DFT results

Compound	System	Method	Remark	C44 [GPa]	C55 [GPa]	C66 [GPa]
Pca2₁ HfO2 with 3.12% Ca on cation sites, compensated by vacancies on 1.56% of O sites	(111) thin film under -2% epitaxial strain, equal biaxial, one Hf31CaO63 SQS supercell, single-domain, Cartesian 1 along the longest lattice vector of the polar cell, 3 along +P with fluorite as the zero of polarization	LDA	not checked against measurements	93	98	137
polar orthorhombic (Pca21) Hf0.5Zr0.5O2	(001) film at +3% biaxial strain, one quasi-random Hf16Zr16O64 cell, single domain, axis 1 the long one and 3 along the polarization as counted from fluorite	LDA	not checked against measurements	85	73	104